According to GGA-PBEsol, Nb3 Ru2 Tc2 Zn2 [I4/mmm, no. 139] has a shear modulus μ of 99 GPa and a Young's modulus of elasticity of 259 GPa.
At the r²SCAN level, a (1 1 0) slab of O8 Sn1 Zr3 [I-42m, no. 121] shows an E_surf of 1.7 J m⁻².
According to r2SCAN+U+rVV10, Cl14 Co7 O12 Si6 [P-3, no. 147] has a ΔE_f of -2.0 eV atom⁻¹.
At the r²SCAN level, Zr3TiTa16N24 [C2/m] shows a calculated E_g of 0.0 eV.
According to GGA-PBEsol, Ba1 Ni4 [P-3, no. 147] (remark: the magnetic order is undecided) has a site magnetic moment (max.) of 0.66 Bohr magnetons, a volume magnetization μ_0M of 0.25 T, an unsigned degree of spin polarisation at E_F of 66 % and an E(lowest non-FM order) − E(FM) of 0.0 meV per magnetic atom.
At the r2SCAN, quasi-harmonic to first order level, In1 S4 Sc2 [C2/m, no. 12] shows an α_V/3 at 300 K (r2SCAN) of 6.9 ppm/K, a r2SCAN average linear TEC in the range 300–1000 K of 7.6 ppm/K, an average Grüneisen parameter at 300 K (r2SCAN) of 0.39 and a r2SCAN thermal pressure coefficient at 300 K of 0.62 MPa/K.
At the GGA-PBEsol level, Hg2 I1 P1 [I-42d, no. 122] shows a bulk modulus of 36 GPa.
At the a thermal average over PBEsol's bands (fitted to HSE06's, with spin-orbit coupling) level, B1 Cu1 Te2 [I-42d, no. 122] (carriers: holes) shows a conductivity effective mass of holes from the HSE06 band structure of 0.333 m₀.